First-principles data

monoclinic hafnia in P2_1/c, Te_O center, net charge -1, electron spin 1/2, host O site with 3 bonds to Hf averaging 2.08 Å, symmetry close to C1
functional: DD-PBE0 on HSE06 geometries
spin population summed over all Hf atoms: 0.68 electrons
spin population summed over all O atoms: 0.31 electrons
spin population summed over all Te atoms: 0.01 electrons